Computed values

r2SCAN+rVV10 gives a loss peak (mostly the Si-H stretch of SiH bonded to three Si; the higher in wavenumber of 2 such) in the infrared difference spectrum (after less before, reacting groups only, field normal to the surface, 20 cm-1 line width) of the step SiH2Cl* → SiH* + HCl(g) (at two bonded surface atoms (Si-SiH2Cl and Si-H)) on Si(110) covered with hydrogen except at the reacting site (1.3 nm² cell) (remark: the product may have lower forms) a harmonic vibrational frequency of 2169 cm-1.

optB86b-vdW gives a parallel InSe bilayer at 50% of the interlayer displacement from AbbA BccB to AbbA CaaC stacking (at +2% biaxial strain, sites lettered from the bottom, anions in capitals) (remark: not checked against measurements; sensitive to the choice of valence shells) a stacking energy relative to AbbA BccB of 23.12 meV per unit cell and a spacing of the atomic planes bounding the van der Waals gap of 3.124 Å.

HSE gives Ta2OsB2 (space group P4/mnc, tetragonal) (r2SCAN structure) a specific Sharvin conductance, (001) plane of 0.414 ×10¹⁵ S/m², a specific Sharvin conductance, (100) plane of 0.399 ×10¹⁵ S/m², a specific Sharvin conductance, (110) plane of 0.391 ×10¹⁵ S/m², a specific Sharvin conductance, (101) plane of 0.411 ×10¹⁵ S/m² and a specific Sharvin conductance, (111) plane of 0.409 ×10¹⁵ S/m².

RPBE ΔSCF on r2SCAN+rVV10 geometries predicts that an O atom (in ClMoO2; bonded to Mo, and to Ru of the surface; one of 2 alike) of the adsorbed product of the step MoO2Cl2 → MoO2Cl* + Cl* on bare Ru(0001) (coverage 0.99 per nm²) (remark: its lab check passed, but had no case like this; the product may have lower forms) has an O 1s BE (vs. E_F, one-point calibration to experiment) of 530.01 eV.

HSE06 on r2SCAN geometries gives an In atom (bonded to 5 O at 2.03 to 2.22 Å) in In-Ga-Zn oxide (amorphous, 5:1:3 metal atomic ratio) (defect-free, quenched sample 2) (remark: such values missed their lab check, which had only other elements; a learned potential made the glass) an indium-115 quadrupolar coupling C_Q of -227 MHz.

r2SCAN+rVV10 on rev-vdW-DF2 geometries predicts that isolated Ni atom on a suspended pristine 1H-NbS2 monolayer (remark: not checked against measurements; noisy, as this method makes the sheet falsely magnetic) has a penetration barrier through the sheet from the landing site of 2.78 eV.

r²SCAN gives an O atom (bonded to 1 In, 1 Ga and 1 Zn; 2.73 Å from the defect) at interstitial H (charge +1; as a hydroxyl; nearest metals Zn at 2.2 Å, Zn at 2.5 Å, In at 2.6 Å, In at 2.8 Å and In at 2.8 Å) in In-Ga-Zn oxide (amorphous, 1:1:2 metal atomic ratio) (remark: not checked against measurements; a learned potential made the glass; without the cell's charged background, about 0.2 eV higher per unit of positive charge; with the core hole its sign may differ) a ΔE_B(O 1s, initial state) with respect to the pristine-film O average of -0.59 eV and an initial-state O 1s core-level shift (CLS) from the same atom's binding energy in the pristine structure of 0.11 eV.

r2SCAN on HSE06 geometries predicts that copper at an interstitial site in monoclinic HfO2 (charge 0, spin 1/2, about C1 symmetry, nucleus: Cu with 4 O at 1.95 to 2.37 Å and 4 Hf at 2.57 to 2.74 Å, part of the defect and with the most spin) (remark: transition-metal guests' couplings missed their lab check; this charge is never the stable one) has a copper-63 isotropic hyperfine parameter of 2088 MHz and an axial hyperfine parameter b of copper-63 (A∥ = a_iso + 2b) of 40.7 MHz.

r2SCAN on PBEsol geometries predicts that C randomly substituted for N in HfN (space group Fm-3m, cubic) (2.9 per 100 lattice sites, or 6% of the N sites) has a density of states at the Fermi level of 0.31 states/(eV atom).

ωB97M-V/SMD//B3LYP-D4 gives the third intermediate in the aqueous cleavage of the Si-Ge bond of Si(OSiH3)3-GeH3 (a cluster model of SiGe under its native oxide) by F⁻ (3 further explicit waters, etchant at 1 mol/L, associative path; at this point: with the bond broken and a new group on the center) an intrinsic atomic orbital partial charge on the central silicon atom of 1.90 e, an IAO partial charge of the leaving germanium atom of -0.37 e and a WBI(Si–F, new bond) of 0.48.

r²SCAN predicts that an O atom (bonded to 3 Ga; 3.93 Å from the defect) at interstitial H (charge -1; as a hydroxyl; nearest metals Ga at 2.3 Å, Zn at 2.8 Å, Ga at 3.0 Å, Ga at 3.1 Å and Ga at 3.1 Å) in amorphous Ga-Zn oxide (Ga:Zn = 5:1) (remark: such values missed their lab check; a learned potential made the glass; metals trap two of the electrons, and in HSE06 such forms are almost never as stable as charge +1) has a ¹⁷O quadrupole coupling C_Q (eQV_zz/h) of 5.44 MHz and an EFG asymmetry parameter η of 0.67.

CCSD(T)//ωB97X-D3(BJ) predicts that Cl⁻ formation from gaseous C2HCl3 by electron-induced ion-pair dissociation, leaving CHClCCl⁺ (parent molecule: trichloroethylene) (remark: not checked against measurements) has a thermochemical threshold E_th(0 K) of 8.97 eV.

r2SCAN-D4//PBE0-D3(BJ) predicts that the gas-phase reaction SeH(SMe) → Se + MeSH (remark: not checked against measurements; the saddle lies below the separated products; the products need a change of spin) has a single-step barrier height in enthalpy at 298 K of 131.2 kJ/mol.

B2GP-PLYP-D3(BJ)//ωB97X-D3(BJ) gives F⁻ production by DEA to gas-phase SF3Br with SF2Br as the neutral fragment (remark: not checked against measurements) a thermochemical threshold E_th(0 K) of 0.23 eV.

r2SCAN+rVV10 gives one magnesium atom on an unsupported, defect-free monolayer of 1T-ZrS2 (remark: not checked against measurements; may not be converged) a penetration barrier through the sheet from the landing site of 3.71 eV.

rev-vdW-DF2 predicts that the reaction SiBr2N(CH3)2* → SiBrN(CH3)2* + Br* on Si-terminated ZrSi2(021) (axes c < a < b) (remark: not checked against measurements) has a reaction energy relative to isolated adsorbed species, without coadsorbate interactions of -0.81 eV.

B2GP-PLYP-D3(BJ)//ωB97X-D3(BJ) gives the gas-phase dissociative electron attachment e⁻ + SiMe3(NMe2) → SiMe2(NMe2) + CH3⁻ (remark: not checked against measurements) a thermochemical threshold E_th(0 K) of 3.82 eV.

BEEF-vdW on rev-vdW-DF2 geometries gives an ordered monolayer of the phosphonic acid C11H25O4P (R-PO(OH)2 → RPO3H* + ½ H2, R = 11-hydroxyundecyl) on bare W(110) (4.72 molecules per nm², 1 per cell) (remark: not checked against measurements) a per-molecule reaction energy ΔE_r (from the uncoated surface and gaseous reactant, ΔE_r < 0 favorable) of -3.08 eV and a work function of the surface without the monolayer of 5.07 eV.

ωB97M-V//ωB97X-D3(BJ) gives the gas-phase dissociative ionization e⁻ + Mo(vinyl)F5 → MoF5 + C2H3⁺ + 2 e⁻ (remark: not checked against measurements; far from the other functionals) a thermochemical threshold E_th(0 K) of 9.73 eV.

r2SCAN+rVV10 gives the etch step (*N)2(*NH)ZrF + H2O(g) → (*N)2ZrF(OH)···*NH2 (H2O adding across the Zr-N back bond (to *NH); Zr in place of the reacting Si atom; the site also has a dative bond to *NH) on β-Si3N4(0001) with NH2 and NH coverages of 6.0 and 6.0 nm⁻² (1.50 nm² cell) (remark: charges from the smooth valence density) a q_Bader(reacting Zr) at the TS of 2.54 e, a q_Bader(reacting N) at the TS of -1.79 e, a q_Bader(reacting O) at the TS of -1.33 e and a q_Bader(reacting H) at the TS of 0.59 e.

HISS predicts that interstitial H next to interstitial O in InGaZnO4 (space group P2/m) (with its cations ordered, net spin 1 μB at charge +2 and 0 μB at charge +1, in a metastable form at charge +1) (remark: the pair isn't bound at some charges; this method missed its lab check) has a (2+/+) level relative to the valence band maximum of 0.99 eV and a (2+/+) level's depth below the conduction band minimum of 3.05 eV.

PBEsol on HSE06 geometries gives phosphorus at the aluminum position in AlN (charge -3, spin 1/2, about C1 symmetry, nucleus: Al with 4 N at 1.85 to 1.90 Å, 4.67 Å from the atom with the most spin) (remark: this charge is never the stable one) a quadrupole coupling constant C_Q(²⁷Al) of -3.09 MHz and a spin density integrated over the atom's Voronoi cell of 0.007 electrons.

rev-vdW-DF2 predicts that Si-terminated IrSi(011) slab (axes b < a < c) carrying adsorbed CH3NC(CH2)NCH3 has a smallest bond length between C of the adsorbate and Ir of the surface of 2.20 Å, a smallest bond length between N of the adsorbate and Si of the surface of 1.86 Å, a d(C–C) in the adsorbate of 1.46 Å and a d_max(C-N) within the adsorbate of 1.47 Å.

rev-vdW-DF2 gives the conversion of adsorbed BH3 and adsorbed fluorine into adsorbed BH2 and adsorbed HF on Ir(211) (remark: an earlier saddle may be higher) a B-H bond length in the transition state (breaking bond) of 1.91 Å, a TS H···F distance (bond formation) of 1.34 Å, a ν_imag of the transition state (magnitude, slab frozen) of 985 cm-1, a Bader charge on the adsorbate in the transition state (net) of -0.12 e and a ZPE correction to E_a,fwd of -0.09 eV.

a collision-limit estimate on CCSD(T)//PBE0-D3(BJ) predicts that the gas-phase reaction MgHCl → MgCl + H (remark: not checked against measurements) has an upper limit of log10 k∞ (k∞ in s⁻¹) at 200 °C of -15.9, an upper limit of log10 k∞ (k∞ in s⁻¹) at 300 °C of -10.3 and an upper limit of log10 k∞ (k∞ in s⁻¹) at 400 °C of -6.4.

ωB97X-D3(BJ) gives gaseous AsClBr⁺ (singlet, cation of: bromochloroarsenic) a ZPVE of 0.065 eV.

r2SCAN+rVV10 gives Pca2₁ Hf0.5Zr0.5O2 with 12.5% Al on cation sites, compensated by vacancies on 3.12% of O sites ((001) film at 0% biaxial strain, one quasi-random Hf14Zr14Al4O62 cell, single domain, axis 1 the long one and 3 along the polarization as counted from fluorite) (remark: not checked against measurements; a more distorted form of the stress-free polar phase is lower; linear only in small strains) a piezoelectric coefficient e33 of -4.89 C/m2, a piezoelectric coefficient e31 of -1.63 C/m2, a piezoelectric coefficient e32 of -3.51 C/m2, a piezoelectric coefficient e15 of 0.06 C/m2 and a piezoelectric coefficient e24 of 0.60 C/m2.

r2SCAN+rVV10 predicts that a freestanding (100)-oriented tetragonal ZrO2 (P42/nmc) thin film with a thickness of 4 cation layers (indexed on a 3.6 × 3.6 × 5.2 Å cell, bare) (remark: this method missed its lab check; the film left that phase as it relaxed, and what it became depends on the search) has a percentage change from bulk in the separation of cation layers 1 and 2 (labelled from the surface inwards, mean of upper and lower faces) of -38.0 % and a percentage change from bulk in the separation of cation layers 2 and 3 (labelled from the surface inwards, mean of upper and lower faces) of 46.1 %.

r2SCAN+rVV10 predicts that an MFM capacitor at V = 0 (film: Pca21 Hf0.5Zr0.5O2 (001), both electrodes: W (110)) (8 cation planes thick, ordered alloy, bcc W strained to fit the film, abrupt single-domain model, polarization counted from cubic fluorite, with Ta in place of all the outermost cations and 1/2 O added for each outermost cation at its top interface, polarized toward the top interface, at the interface that the polarization points away from) (remark: not checked against measurements) has an interfacial O–W contact density (O in the film, W in the electrode) of 18.9 per nm², a min. contact length (film O to electrode W) of 2.07 Å, an interatomic distance averaged over O(film)···W(electrode) contacts of 2.18 Å, an interfacial Zr–W contact density (Zr in the film, W in the electrode) of 13.9 per nm², a min. contact length (film Zr to electrode W) of 2.94 Å and an interatomic distance averaged over Zr(film)···W(electrode) contacts of 3.40 Å.

optB88-vdW//rev-vdW-DF2 predicts that the elementary step CH3CH(CH2)CH3* → CH3CH(CH)CH3* + H* at the Al/Ni-terminated (110) surface of NiAl (remark: not checked against measurements) has a reaction energy relative to isolated adsorbed species, without coadsorbate interactions of 0.38 eV.

r2SCAN+rVV10 + spin-orbit coupling predicts that interstitial W inside the layer in free-standing monolayer WSSe (Janus 2H) (remark: the same atoms are lower as another defect; a charge between them is left out, and may be lower; such values missed their lab check) has a (0/2−) level relative to the valence band maximum of 1.84 eV, a (0/2−) level's depth below the conduction band minimum of -0.26 eV and a (0/-2) transition level referenced to vacuum of -3.59 eV.

PBE0-D3(BJ)//ωB97X-D3(BJ) predicts that the gas-phase ion-pair formation e⁻ + InH3(NCMe) → InH3⁻ + MeCN⁺ + e⁻ (NCMe: acetonitrile) (remark: not checked against measurements) has a thermochemical threshold E_th(0 K) of 11.73 eV.